DFT results

AlGaO2 (R-3m), N incorporated on the O sublattice, on 1 of 14 sublattice sites by MS1 -> calculated ε(lowest unoccupied) − ε(highest occupied) 0.000 eV